DFT results

compound	symmetry	system	theory	remark	result	experiment
Cd4 Hg3 S6 Se1	R3m	at 1 GPa	r²SCAN	-	lowest optical phonon at the zone centre (negative if imaginary) 13.53 cm⁻¹	-
As1 La1 Ru2 Si1	I4mm	-	GGA-PBEsol	-	energy of formation -0.88 eV/atom	-
Cl1 I2 Sc1	Cm	-	r2SCAN+D3(BJ)	-	lattice constant a 13.74 Å; lattice constant b 4.413 Å; lattice constant c 6.084 Å; density 3.322 g/cm³; mean distance to the nearest neighbour 2.502 Å; mean distance from Cl to its nearest neighbour 2.270 Å	-
Hg1 S5 Zn4	I4̄	+1.6% biaxial strain in the (001) plane, other dimensions held	GGA-PBEsol	-	energy relative to the unstrained cell 5.022 meV/atom; mean in-plane stress, positive in tension 2.399 GPa	-
Mo1 S7 Se1 Sn3	P3m1	-	HSE	-	density of states within about 0.4 eV of the Fermi level 0.154 states/eV per atom	-
WNbS3Te	P3m1	-	rVV10	-	theoretical band gap 0.00 eV	-
In4AlP5	I-4m2	-	GFN1-xTB (tight binding)	-	bulk modulus 69 GPa	-
LiYS2	I41/amd	-1.6% biaxial strain in the (001) plane	r²SCAN	-	lowest optical phonon at the zone centre (negative if imaginary) 82.10 cm⁻¹; mean electronic relative permittivity 5.467; long-wavelength refractive index (mean over directions) 2.338; birefringence (extraordinary less ordinary index) -0.065	-
Ge4 S1 Se4 Sn1	R3m	-2% uniaxial strain along [0001]	r²SCAN	-	mean transverse strain 0.393 %	-
Al2 C1	P3̄m1	-	GGA-PBEsol	-	theoretical band gap 0.00 eV	-
CdSiP2	I-42d	+1% uniaxial strain along [100]	GGA-PBEsol	-	volume 21.0 Å³/atom	-
Lu3 N4 Nb1	Cmmm	-	SevenNet-0 (machine-learned potential)	-	bulk modulus 194 GPa	-
C1 N1 Nb2	Amm2	-	HSE	-	energy of formation -0.76 eV/atom	-
Cu1 Ni2 Zn5	I4/mmm	-	GGA-PBEsol	-	volume 12.1 Å³/atom	-
La1 Nb1 O8 Zr2	I4̄	-	SevenNet-0+D3(BJ) (machine-learned potential)	-	lowest optical phonon at the zone centre (negative if imaginary) 79.67 cm⁻¹	-
calcium thioaluminate	R3̄m	-	vdW-DF3-opt2	-	lowest optical phonon at the zone centre (negative if imaginary) 56.48 cm⁻¹	-
fluorite-type PtSn₂	-	-1% biaxial strain in the (111) plane	HSE	-	density of states within about 0.2 eV of the Fermi level 0.273 states/eV per atom; mean Fermi velocity 10.39 10⁵ m/s; energy relative to the unstrained cell 2.156 meV/atom; mean in-plane stress, positive in tension -1.438 GPa	-
Al1 In1 Te2	Cm	-	r2SCAN+rVV10	-	theoretical band gap 0.58 eV	-
Al3 Ba1 Mg1	I4̄m2	+1% uniaxial strain along [100]	GGA-PBEsol	without LO-TO splitting	top optical phonon 322 cm-1	-
lanthanum yttrium oxide	P3̄m1	+2% uniaxial strain along [0001]	DD-r2SCANH	-	theoretical smallest direct gap 6.333 eV	-
Ag1 Ba1 In2	R3m	-	GGA-PBEsol	-	phonon-limited resistivity at 300 K 31.5 μΩ cm	-
Br6 F3 La2 Y1	C2/m	-	r2SCAN+D3(BJ)	-	mean electron mass 1.08 m_e	-
iron monoboride	P6̄m2	+0.75% biaxial strain in the (11-20) plane	SCAN	-	theoretical band gap 0.00 eV	unstrained FeB (Pnma): band gap = 0 eV (a metal, no gap)
CsRbH2S2	Pm	-	HSE06+BSE	-	binding energy of the lowest direct exciton 1.205 eV; energy of the lowest bright exciton 3.058 eV; refractive index at 589 nm with excitons 1.901	-